Calculated properties

The vacancy-Al pair (VO–AlGe) in rutile GeO$_2$ (space group P4$_2$/mnm) (charge 0, spin 1/2, about C2v symmetry, nucleus: Ge with 6 O at 1.86 to 1.93 Å, 3.41 Å from the atom with the most spin) was studied in r2SCAN on HSE06 geometries (remark: this charge is never the stable one), where its ⁷³Ge NQCC (eQV_zz/h) equals 12.7 MHz and its ∫(ρ↑ − ρ↓) dV over the atom's Voronoi cell equals 0.021 electrons.
Within r2SCAN meta-GGA, Os diffusion by exchange with a vacancy in MoC (space group P$\bar{6}$m2) (on C's site, paired with a vacancy of C) (remark: not checked against measurements; the host rearranges differently round the pair and the lone vacancy) is found to have an E$_b$(solute–vacancy), with E$_b$ > 0 for attraction of 1.32 eV.
a Si monovacancy near the interface between Si$_4$O$_5$N$_2$ and Si(001) (1.0 Å into the Si from interface 1) was studied in HISS (remark: one site in one model; one charge is only metastable; its rebonding leaves an atom further out short of a bond; the same calculation in HSE06 missed its lab check), where its ε(+2/+1) − E$_{VBM}$, Si equals -0.22 eV.
an extra Ni atom in amorphous LaAlO3 (charge +1, mean over cells' lowest sites) was studied in r2SCAN meta-GGA (remark: this method missed its lab check; a learned potential made the glass), where its shortest interatomic distance from Ni equals 1.99 Å.
The ligand transfer F* + SiCl(CH3)3 → Cl* + SiF(CH3)3, which hands Cl to a top Al atom (originally bonded to 4 F and 2 O) on amorphous-phase AlOF (1.39 nm² cell) was studied in r2SCAN+rVV10 (remark: this method missed its lab check on barriers; one site of one small amorphous model; the starting site has a lower form), where its forward activation barrier starting from the adsorbed reactant equals 1.10 eV, its E$_{TS}$ − E$_{separated}$ reactants equals 0.42 eV and its backward barrier from the adsorbed product state equals 1.77 eV.
An O atom (bonded to 3 In and 1 Zn; 3.18 Å from the defect) at interstitial H (charge +1; as a hydroxyl; nearest metals Ga at 2.5 Å, Zn at 2.6 Å, Zn at 2.8 Å, In at 2.9 Å and In at 2.9 Å) in amorphous mixed oxide of indium, gallium and zinc in the atomic proportions 2:3:1 was studied in r2SCAN meta-GGA (remark: such values missed their lab check; a learned potential made the glass), where its ¹⁷O quadrupole coupling C_Q (eQV_zz/h) equals 1.13 MHz and its electric-field-gradient (EFG) asymmetry η equals 0.84.
Within HSE06 ΔSCF, a Si atom (bonded to 1 H at 1.59 Å and 3 Si at 2.33 to 2.34 Å; bonded to the added H; 7.0 Å into the Si from the Si/SiO2 interface at the channel's upper face) at interstitial H (charge +1; 7.8 Å into the Si from the Si/SiO2 interface at the channel's lower face) in a stack of Hf$_{0.5}$Zr$_{0.5}$O$_2$/SiO$_2$/(001) Si heterostructure (remark: atoms' shifts narrowly missed their lab check; one small model of the interface; the frozen core made Si's shifts 12% too large in test molecules) is found to have a Si 2p chemical shift relative to the same atom in the absence of the defect of 1.05 eV.
Within DD-PBE0 on HSE06 geometries, Cu substituting for Hf (CuHf) in HfSiO$_4$ (space group I4$_1$/amd) (charge -1, spin 1, about C2v symmetry, nucleus: Si with 4 O at 1.63 Å, 3.39 Å from the atom with the most spin, mean of 2 alike) (remark: the isotropic part lacks core polarization) is found to have an isotropic hyperfine constant a(²⁹Si) of -1.84 MHz and an anisotropic HF interaction constant b for ²⁹Si (defined by A∥ = a + 2b) of -0.85 MHz.
An ordered monolayer of the sulfonic acid C10H5F17O3S (R-SO3H → RSO3* + ½ H2, R = 1H,1H,2H,2H-perfluorodecyl) on bare Cu(100) substrate (2.25 molecules per nm², 1 per cell) was studied in optB88-vdW on rev-vdW-DF2 geometries (remark: this kind of calculation missed its lab check; such changes were mostly too negative; noisy by about 0.05 eV), where its coating-induced work function change equals -1.02 eV.
An In atom (bonded to 5 O; to 6 O without the defect; 2.80 Å from the defect) at an O vacancy holding one H (charge -1; as H on metal; the missing O was bonded to 4 In; nearest metals In at 1.9 Å, In at 2.0 Å, In at 2.3 Å, In at 2.9 Å and Zn at 3.7 Å) in amorphous indium zinc oxide with an atomic In:Zn ratio of 5:1 was studied in r2SCAN meta-GGA (remark: not checked against measurements; a learned potential made the glass; it may ionize in a larger cell; metals trap two of the electrons, and in HSE06 such forms are almost never as stable as charge +1; without the cell's charged background, about 0.2 eV higher per unit of positive charge; with the core hole its sign may differ), where its initial-state In 1s core-level binding energy shift relative to the In average in the defect-free film equals -0.12 eV and its initial-state chemical shift of the In 1s XPS binding energy from the same atom's defect-free value equals -0.03 eV.
the reaction Ni(CO)4* → Ni(CO)3* + CO* on Ni-terminated δ-Ni2Si(100) (axes b < a < c) precovered with 5.7 CH3 per nm² (1.05 nm² cell) was studied in harmonic transition-state theory on r2SCAN+rVV10//rev-vdW-DF2 (remark: the same calculation in rev-vdW-DF2 missed its lab check on clean surfaces' barriers; the layer rearranges into a higher form than its reference, and a lower one may exist; it may split as it lands; the saddle is mainly another motion than the bond's breaking; may be too fast, as any rise to the separated fragments isn't counted), where its log10 of the forward rate coefficient in s⁻¹ at 200 °C equals 8.7, its log10 of the forward rate coefficient in s⁻¹ at 300 °C equals 9.3 and its log10 of the forward rate coefficient in s⁻¹ at 400 °C equals 9.8.
NiN adsorbed on Al-terminated Ni2Al3(10-11) was studied in rev-vdW-DF2 (remark: this method missed its lab check), where its reaction energy of formation from solid nickel, gaseous NH$_3$ and gaseous H$_2$ equals 0.38 eV.
Within RPBE//r2SCAN+rVV10, the removal of one surface atom as SiF4(g) on Si(111)-(2×2) with adatoms and rest atoms and 7.8 HF nm⁻² adsorbed on the initially clean surface (1.53 nm² cell) (remark: not checked against measurements; a rebuilt layer, which a real surface needn't reach; an upper bound) is found to have an E$_{removal}$ (easiest site found, any ligands from the surface) of 0.56 eV.
Within B3LYP-D4/C-PCM, Si(CH$_3$)(OH)$_2$-NHSiH$_3$ + HF$_2$⁻ + NH$_4$⁺ in water, first intermediate of Si-N bond cleavage (cluster model of SiCN) (3 further explicit waters, etchant at 1 mol/L, its parts already together, associative path; at this point: adduct) is found to have an interatomic distance r(Si-N) for the bond to the departing group of 1.739 Å, a length of the new Si-F bond of 1.796 Å and an angle of the new bond relative to the bond to the leaving group of 88 degrees.
a free-standing (100) slab of polar orthorhombic (Pca21) ZrO$_2$ with 6 cation layers (polar axis c, 1×2 cell, bare, doped with 1 Y for Zr and 1 interstitial H per 51 Å² cell, dopants in the second cation layer) was studied in r2SCAN+rVV10 (remark: not checked against measurements; the doped film is only metastable; includes a move of the H to the surface), where its mean effective coordination number (ECoN) of Y equals 6.8, its average Y–ligand distance in the first coordination shell equals 2.272 Å, its mean Y Bader charge equals 2.25 e, its closest Y···H contact distance equals 6.19 Å and its mean change in the vectors of bonds distant from the dopant sites equals 0.01 Å.
Within r2SCAN meta-GGA, an O atom (bonded to 1 In, 1 Ga and 2 Zn; 3.94 Å from the defect) at interstitial H (charge +1; as a hydroxyl; nearest metals In at 2.6 Å, In at 2.6 Å, In at 2.7 Å, In at 2.7 Å and In at 2.8 Å) in amorphous mixed oxide of indium, gallium and zinc in the atomic proportions 5:1:3 (remark: not checked against measurements; a learned potential made the glass; without the cell's charged background, about 0.2 eV higher per unit of positive charge; with the core hole its sign may differ) is found to have an initial-state O 1s core-level binding energy shift relative to the O average in the defect-free film of 0.17 eV and an initial-state chemical shift of the O 1s XPS binding energy from the same atom's defect-free value of -0.01 eV.
Tc substituting for Al (TcAl) in wurtzite AlN (net spin 2 μB at charge +2 and 1 μB at charge +1) was studied in HISS (remark: such values missed their lab check), where its vertical optical emission energy, conduction band to defect, charge +2 before capture equals 3.72 eV, its vertical optical ionization energy, electron to the conduction band, initial charge state +1 equals 5.24 eV, its vertical photoluminescence energy for hole capture at charge +1 equals 1.37 eV and its vertical absorption energy for exciting a valence band electron to the defect at charge +2 equals 2.90 eV.
the reaction Ru(dmbd)(CO)3* → Ru(CH3C(CH2)C(CH2)CH2)(CO)3* + H* on Al-terminated RuAl(100) precovered with 1.9 CH3CH(CH2)CH3 per nm² (1.61 nm² cell, dmbd: 2,3-dimethylbutadiene) was studied in rev-vdW-DF2 (remark: this method missed its lab check on clean surfaces' barriers; any barrier to entering the layer is left out; DFT didn't follow the whole path), where its apparent activation energy relative to the gas-phase reactant equals -0.19 eV.
Within HSE06 on r2SCAN geometries, an O atom (bonded to 2 In and 1 Ga; 3.73 Å from the defect) at an O vacancy (charge +2; the missing O was bonded to 2 In and 1 Ga; nearest metals Ga at 1.7 Å, In at 2.1 Å, In at 2.3 Å, In at 3.2 Å and Ga at 3.3 Å) in amorphous In-Ga-Zn oxide (In:Ga:Zn = 3:1:1) (remark: such values missed their lab check; a learned potential made the glass) is found to have a ¹⁷O quadrupole coupling C_Q (eQV_zz/h) of 6.03 MHz.
Within HISS, the H-O pair (H$_\text{i}$–O$_\text{C}$) in 4H-SiC (space group P6$_3$mc) (on the quasi-cubic site of C, net spin 1 μB at charge 0 and 0 μB at charge -1, in a metastable form at charge 0) (remark: one vibration describes it poorly; such barriers missed their lab check, and real ones can be far lower) is found to have an E$_b$,n (classical, CC diagram, q = 0 before capture) of 0.87 eV.
Within HSE06 hybrid DFT, La on Zr's site in HfZrO4 (space group P21) (an ordered alloy, with the pure elements as reservoirs) (remark: a hybrid suits this metal reservoir poorly; not checked against measurements) is found to have a defect formation energy ΔH$_D$,q (q = +1, E$_F$ = E$_V$) of 2.88 eV.
Within r2SCAN+rVV10, the reaction O-H* + SiH2(NEt2)2 → O-SiH2(NEt2)* + HNEt2 (first ligand exchange) on hydroxylated monoclinic HfO2(-111), with 2.3 terminal OH, 2.3 bridging OH and 2.3 H2O per nm² (1.31 nm² cell) (remark: not checked against measurements) is found to have a ΔE$_{ads}$ before reaction (negative if bound) of -1.11 eV and a reaction energy from separated reactants to separated products, best site found of -1.29 eV.
Within rev-vdW-DF2, an antiparallel bilayer of GaSe-type AlS on PtS2 sliding from AbC AccA to AbC BaaB stacking (sites lettered from the bottom, anions in capitals, strained to a common lattice) (remark: not checked against measurements) is found to have a unit cell length a of 3.556 Å, a change in the potential step ΔV = V(vacuum above) − V(vacuum below) of -90.1 mV, a half the magnitude of the change in 2D out-of-plane polarization on switching of 0.399 pC/m and a max. interlayer shear stress leaving AbC AccA stacking of 412 MPa.
Within r2SCAN meta-GGA, polar o-HfO$_2$ co-doped on the cation sublattice with Sc (3.12%) and V (3.12%) (stress-free, one quasi-random Hf30ScVO64 cell, uniform polarization reversal with oxygen crossing the cation planes, through Pbcm) (remark: the same calculation in r2SCAN+rVV10 missed its lab check; real films switch at far lower fields) is found to have an E$_c$,int from the path's maximum slope, forward direction of 16.8 MV/cm and a backward-switching intrinsic E$_c$, from the steepest gradient of the energy–polarization path of 16.6 MV/cm.